DFT results

PBE+D3(BJ) predicts that rhombohedral CaF3Hg in R3c has a calculated electronic band gap of 0.00 eV.
PBE+U predicts that Rb2Pd3MnO6 in R-3m has an enthalpy of formation of -1.39 eV/atom.
PBE predicts that orthorhombic GeNiPtSi in Pmn21 (uniaxially strained by +1.6% along [001]) has a calculated electronic band gap of 0.00 eV.
PBE+D3(BJ) predicts that orthorhombic Mo3S8Ta in Imm2 has a longest Mo bond length in the first coordination shell of 2.411 Å.
PET-OMat-S (machine-learned potential) predicts that SnSi5C6 in P3m1 has an elastic stiffness c44 of 137.8 GPa.
PET-OMat-S+D3(BJ) (machine-learned potential) gives GaAl4PAs4 in R3m (+2% biaxial strain in the (0001) plane, other dimensions held) an E_strained − E_unstrained of 9.883 meV atom⁻¹ and an average in-plane normal stress (+ tensile, − compressive) of 3.395 GPa.
PBEsol gives monoclinic AlN4ScY2 in Cm (remark: doubtful) a total (electronic + ionic) dielectric constant of 45.4.
PBE gives cubic Cu2PdSn in F-43m a lowest optical phonon frequency at Γ (imaginary shown as negative) of 126.4 1/cm.
mBJ predicts that monoclinic Al8In2P5Sb5 in Cm (uniaxially strained by +3% along [010]) has a calculated smallest valence-to-conduction band gap at the same k-point of 1.177 eV.
PET-MAD-S 1.6 (machine-learned potential) predicts that orthorhombic MoSi2Ti in Pmn21 (shear strain of +3% between the [001] and [100] directions) (remark: doubtful: it relaxed to a cell whose proportions differ from the given one's by over 8%) has an E_strained − E_unstrained of 4.337 meV atom⁻¹ and a shear stress of 3.237 GPa.
LDA predicts that monoclinic PtS2Se2Ta in C2/m has a V/N of 19.9 A^3/atom.
PBE gives orthorhombic Co4Fe2MnNi5 in Pmm2 a longest Ni bond length in the first coordination shell of 2.539 Å.